CuPd4Sb (Cmmm, orthorhombic) was studied in DFT-r2SCAN, where its compression modulus equals 159 GPa.
Within DFT-r2SCAN, PtLaO3 (C2/m, monoclinic) is found to have a compression modulus of 165 GPa.
C12H22Er2O23 (P1, triclinic) was studied in r²SCAN+rVV10, where its compression modulus equals 40 GPa.
Cs3Ho2Br9 (R-3c) was studied in r²SCAN+rVV10, where its compression modulus equals 16 GPa.
AuPdCa (Imma, orthorhombic) was studied in DFT-r2SCAN, where its compression modulus equals 101 GPa.
Ti2Zr6Hf (P6/mmm, hexagonal) was studied in DFT-r2SCAN, where its compression modulus equals 102 GPa.
Within DFT-r2SCAN, Ru3Ta (Pm-3m, cubic) is found to have a compression modulus of 300 GPa.
ordered YSn0.5Ge0.5 (P2_1/m, monoclinic) was studied in DFT-r2SCAN, where its compression modulus equals 76 GPa.
GaAuLa2Te5 (Cmc2_1, orthorhombic) was studied in r²SCAN+rVV10, where its compression modulus equals 44 GPa.
Within DFT-r2SCAN, Al3Ti2Hf3 (P6_3/mcm, hexagonal) is found to have a compression modulus of 120 GPa.
Within DFT-r2SCAN, ordered Sr0.5Ca0.5Cu2 (Immm, orthorhombic) is found to have a compression modulus of 55 GPa.
C20H24CuN18O8 (P-1, triclinic) was studied in r²SCAN+rVV10, where its compression modulus equals 19 GPa.